With r2SCANh, we obtain for substitutional fluorine on the oxygen site (site 5 of 7) in β-BaO₁₄P₄V₂ (1 out of 28) a calculated largest gap near E_F of 1.629 eV, a calculated energy gap between occupied and unoccupied states of 0.175 eV, a total magnetic moment per cell of 9 μ_B and a maximum atom-resolved spin moment of 1.997 μ_B.